Simulation summary

rhodium monoarsenide, (100) thin film, ≈11 Å thick, As → Sb substitution at the outermost As sites; SOGGA; density of states within about 0.2 eV of the Fermi level: 0.599 states/eV per atom
Au2GeSb in R-3m, (11-20) surface, 7.9 Å film; PBEsol; density of states within about 0.2 eV of the Fermi level: 0.483 states/eV per atom